Computed values

HSE03 predicts that YPd [Cmcm] (+2.4% uniaxial strain along [010]) has a theoretical electronic band gap of 0.00 eV.

r²SCAN predicts that orthorhombic TiV₂Mo₉ [Immm] has a density ρ of 9.236 g/cc, a mean nearest-neighbour distance of 2.683 Å, an a of 4.416 Å, a lattice parameter b of 6.236 Å, a unit-cell edge length c of 13.23 Å and an average distance d_avg from V to the 8 nearest atoms of 2.693 Å.

r²SCAN gives orthorhombic MgAl₂Se₄ [Cccm] an E_form of -1.01 eV/atom.

PET-MAD-S 1.6 (machine-learned potential) gives tetragonal Mg₂ZnO₃ [P4₂/mmc] a mean κ_lat (T = 300 K) of 22.32 W/mK, a phonon thermal conductivity κph in the plane normal to c at room temperature of 20.86 W/mK, a c-axis κ_lat at room temperature of 25.23 W/mK and a mean phonon thermal conductivity κph at room temperature, excluding phonon-isotope scattering of 23.34 W/mK.

LDA predicts that 3R-NbS₂ has a D(E) averaged from about 0.2 eV below to about 0.2 eV above EF of 0.941 states/eV per atom and an average electron speed at the Fermi level of 2.289 10⁵ m/s.

PBEsol predicts that cubic BaSrGa [F4̄3m] has a θD from elastic constants of 160.3 K.

r²SCAN gives orthorhombic CaGaSi [Pmmm] (lattice fixed to that of SrGaSi) a D(E) averaged from about 0.2 eV below to about 0.2 eV above EF of 0.344 states/eV per atom, a direction-averaged Drude plasma frequency of 4.019 eV and a direction-averaged ρλ of 20.76 10⁻¹⁶ Ω m².

PET-MAD-S 1.6 (machine-learned potential) gives orthorhombic Pb₃Mg₂Se₂Te₃ [Imm2] an E_form of -0.76 eV/atom.

vdW-DF2 gives orthorhombic Mg₃MoN₄ [Pmn2₁] an E_form of -1.24 eV/atom.

r²SCAN predicts that Cs4Cd2SnSi [Amm2] has an electron effective mass of 0.45 m_e.

GFN1-xTB (tight binding) predicts that gray tin (Sn) (+1% biaxial (110) strain at constant perpendicular cell length) has an elastic strain energy of 2.898 meV/atom and an average in-plane stress (tensile positive) of 1.293 GPa.

HSE06 gives Nb2Mo3N5 [P-6m2] a theoretical electronic band gap of 0.00 eV.

OFR2 predicts that PdCoO₂ delafossite ([112̄0], [0001] shear strain component = +2.4%) has a D(E) averaged from about 0.2 eV below to about 0.2 eV above EF of 0.164 states/eV per atom and an average electron speed at the Fermi level of 5.163 10⁵ m/s.

r²SCAN predicts that VMo3 [Immm] has an average volume per atom of 15.0 Å^3/atom.

DD-PBE0 gives Rb2AuBi [Cmcm] a theoretical electronic band gap of 1.38 eV.

B3PW91 predicts that rhombohedral Rb₃SbTe₃ [R3m] has a theoretical electronic band gap of 2.16 eV.

SCAN+rVV10 gives orthorhombic MgSiAsP [I2₁2₁2₁] (remark: doubtful: it includes the strain energy of another functional's geometry) an E_form of -0.45 eV/atom.

LDA predicts that cubic LuZrF₆ [Fm3̄m] has a D(E) averaged from about 0.2 eV below to about 0.2 eV above EF of 0.787 states/eV per atom.

r²SCAN predicts that monoclinic In₃AlSb₃As [Cm] has a direction-averaged hole mass mh (harmonic mean) of 0.079 m_e.

r²SCAN gives Ba3Sr3As2PBr3 [Cm] (+1.2% biaxial strain in the (010) plane) a maximum first-shell bond length around barium of 3.588 Å and a (010) out-of-plane strain of -0.731 %.

r²SCAN gives tetragonal YRhInAl₄ [P4/mmm] a D(E) averaged from about 0.2 eV below to about 0.2 eV above EF of 0.239 states/eV per atom.

PBEsol gives NaMgZnBO3Br2 [R3] (remark: without LO-TO splitting) an ω_max(Γ) of 1269 1/cm.

r²SCAN+D4 predicts that tetragonal CaCu₂SiS₄ [I4̄2m] has a static dielectric constant ε0 of 9.9.

HISS gives orthorhombic ScHfB₄ [Immm] an average volume per atom of 9.8 Å^3/atom.